[DFT-r2SCAN] TiYGe [P4/nmm]: net magnetic moment μ = 0.16 μB/atom
[r2SCAN+U] TiScMnO4 [Imma]: net magnetic moment μ = 0.00 μB/atom